Calculated properties

A surface O atom (bonded to H and 2 Zn; donating an H bond to O; 0.2 Å above the adsorbate-free surface's top heavy atom; one of 2 alike) beside the adsorbed product of the step O-ZnEt* + H2O → O-Zn(OH)* + C2H6 (earlier: ZnEt2 binds at O-H and loses Et as C2H6) on hydroxylated (0001) surface of wurtzite ZnO with 5.6 bridging OH groups per nm² (θ = 0.92 nm⁻²) was studied in r2SCAN ΔSCF on r2SCAN+rVV10 geometries (remark: its lab check passed, but had no case like this; the slab has an unscreened polarization field; the product may have lower forms), where its final-state (screening) part of the O 1s shift (relative to the substrate's own line) equals 0.95 eV.
Within PBEsol ΔSCF on HSE06 geometries, an O atom (bonded to 2 Al at 1.70 to 1.77 Å with an angle of 133°; 2.2 Å from the defect's centre; 2.2 Å into the amorphous Al2O3 from the interface) at an O vacancy (charge 0; 0.4 Å into the amorphous Al2O3 from the interface) in a stack of a-Al<sub>2</sub>O<sub>3</sub>/a-InGaZnO<sub>4</sub> stack (remark: atoms' shifts narrowly missed their lab check; one small model of the interface; includes a wider rearrangement of the stack; the band offset between the layers probably has the wrong sign) is found to have a final-state (screening) part of the O 1s shift (relative to the mean line inside the amorphous InGaZnO4 without the defect) of 0.88 eV.
A vacancy of Si next to interstitial H in alpha-quartz SiO2 in P3221 (charge -3, atom: O with 1 Si at 1.54 Å, 1.7 Å from the defect) was studied in r2SCAN ΔSCF (remark: such values missed their lab check), where its final-state (screening) part of the O 1s shift (relative to the perfect crystal) equals -0.58 eV.